DFT-PBEsol gives Hf4ZnGa in P4/mcc, tetragonal a calculated band-gap energy of 0.00 eV.
r2SCAN+rVV10 predicts that Mo4Se2STe5 in Cm, monoclinic has a calculated band-gap energy of 0.52 eV.
HISS gives bismuth oxysulfide(001) surface in Pnnm, orthorhombic (5.7 Å thick film) a calculated band-gap energy of 1.27 eV.
DFT (LDA) gives RuNi4Al5(101) surface in P4/mmm, tetragonal (11.4 Å thick film) a calculated band-gap energy of 0.00 eV.